Calculated properties

Within rSCAN, a Ga substitutional on Si (GaSi) (site 1 of 2) in SnGe₃Si₂N₈ [Pm, No. 6] (1 in 4) (remark: doubtful: it includes the strain energy of another functional's geometry) is found to have a substitution energy of 2.92 eV.
A neutral O monovacancy (VO) (site 2 of 3) in Ta₂O₅ (tantalum pentoxide) [Cmmm, No. 65] (under -1% of biaxial strain in the (001) plane, 28-atom cell) was studied in GGA-PBEsol, where its average displacement of first-nearest-neighbor atoms away from the defect site equals -0.044 Å and its largest displacement of a host atom equals 0.247 Å.
Within BLYP, the C16 Zr₂Fe(101) surface (6.3 Å film) is found to have a work function φ of 2.86 eV.
Experiment gives Hf0.5Ti0.5O2 (orthorhombic, Pbcn) an optical gap of 3.42 eV (film, annealed, indirect allowed transition, XPS Hf:Ti 0.38:0.62, optical absorption). Within AM05, ordered Hf₀.₅Ti₀.₅O₂ [Pmc2₁, No. 26] is found to have a calculated width of the largest electronic gap close to EF of 2.778 eV and a calculated energy gap between occupied and unoccupied states of 2.778 eV.
BaSr₃Mg₂P₃Cl₃ [Cm, No. 8] was studied in GGA-PBEsol, where its CBM effective mass equals 0.29 m_0.
A Sr substitutional on Y (SrY) (site 3 of 3) in Y₃Sc₄N₇ [R3m, No. 160] (1 in 9) was studied in PET-OMat-S (machine-learned potential), where its substitution energy equals 3.57 eV.
the Ta₃CN₂(010) surface [Amm2, No. 38] (4.6 Å film) was studied in GGA-PBEsol, where its work function φ equals 4.37 eV.
Within r²SCAN, K₃B₂Ta₂NbO₁₂ [Amm2, No. 38] is found to have an average bond length from Nb to its 6 closest atoms of 1.980 Å.
Within HSE06@PBE, an isolated sheet of In₆TeSe₃S₂ (remark: doubtful) is found to have an ionization potential of 6.57 eV.
A (101) slab of Hf₂Si (dihafnium silicide) [I4/mcm, No. 140] (8.0 Å film) was studied in LDA, where its specific surface energy equals 2.49 J/m2.
Within LDA, an isolated sheet of SnGeSeTe [Pm, No. 6] (2 layers) (remark: doubtful) is found to have a conduction band minimum below the vacuum level of 3.70 eV.
Within r²SCAN, a (100) slab of ZrGeO₄ (zirconium germanate) [C2/m, No. 12] (11.2 Å film) is found to have an ionization potential of 7.04 eV.
Within GGA-PBE, ordered Mg₀.₂₅Zn₀.₇₅O [Amm2, No. 38] is found to have a unit cell dimension a of 3.277 Å, a lattice constant b of 6.537 Å and a c-axis lattice parameter of 9.208 Å.
ordered Sc₀.₇₅Al₀.₂₅N [C2/m, No. 12] was studied in GGA-PBE (remark: doubtful: the gap is so narrow that the bands may be inverted), where its hole conductivity effective mass (directional harmonic mean) equals 0.388 m_0.
Within HSE, a neutral Ge monovacancy (VGe) in Ge₃N₄ (germanium nitride) [I-43d, No. 220] (28-atom cell) (remark: doubtful) is found to have a calculated width of the largest electronic gap close to EF of 1.550 eV.
Within r²SCAN+D3(BJ)-ATM, the Ti₄O₅(100) surface [I4/m, No. 87] (13.3 Å film) is found to have a specific surface energy of 1.72 J/m2.
AgAlTe₂ (silver aluminum telluride) [Pm, No. 6] was studied in r²SCAN, where its average DOS within approximately ±0.4 eV of the Fermi level equals 0.429 states/eV per atom.
When SiO2 (phase not stated) is measured, the mean surface energy is 0.287 J/m². Within RPBE, a (100) slab of SiO₂ (silica) [P2₁, No. 4] (8.7 Å film) (remark: doubtful: it includes the strain energy of another functional's geometry) is found to have a specific surface energy of 1.14 J/m2.
An isolated sheet of VCr₂SeSTe₄ was studied in r²SCAN (remark: doubtful), where its work function φ equals 4.91 eV.
RhPtO₄ [Cmmm, No. 65] was studied in GGA-PBE, where its average DOS within approximately ±0.4 eV of the Fermi level equals 0.596 states/eV per atom.
the MgCdZn₂O₄(010) surface [Cm, No. 8] (5.0 Å film) was studied in GGA-PBEsol, where its conduction band minimum below the vacuum level equals 4.22 eV.
A slab cut parallel to the (001) plane of BaCl₂ (barium chloride) (about 9 Å thick, with Br for the outermost Cl) was studied in HSE, where its calculated lowest direct band-gap energy E_dir equals 6.219 eV.
Within GGA-PBE, LaY₂ScO₆ [R3, No. 146] is found to have a V/N of 14.5 Å3/atom.
Within GGA-PBE, the TaAl(010) surface [Cmmm, No. 65] (6.3 Å film) is found to have an avg. NN distance rNN of 2.799 Å, a z_max − z_min of the slab's atomic positions of 4.210 Å and a shortest interatomic distance d_min of 2.772 Å.